DFT results

DD-PBE0 gives an O vacancy in amorphous In-W-Zn oxide (In:W:Zn = 3:1:2) (mean over sites) (remark: a learned potential made the glass; not checked against measurements; in r2SCAN it would probably ionise first at most sites; a larger cell would probably lower r2SCAN's barrier at some sites) a lowest single-hop barrier (charge 0, the vacancy moves) of 1.20 eV.